Q: What does r²SCAN+rVV10 give for SiH2(NHtBu)2 adsorbed on Si(110), with one H on each top Si atom (undissociated, 0.60 molecules/nm²)?
A: The shortest adsorbate-surface H···H contact (non-bonded) is 2.19 Å.

Task: estimate the r²SCAN+rVV10 result for HfCp(NMe2)3 adsorbed on θ-TaN(0001), with a full layer of NH in the places of the next N (undissociated, 1.12 molecules/nm²) (remark: an idealized termination).
Answer: shortest adsorbate-surface H···H contact (non-bonded) 2.02 Å, largest change in Hf-C bond length on adsorption -0.048 Å and largest change in Hf-N bond length on adsorption 0.022 Å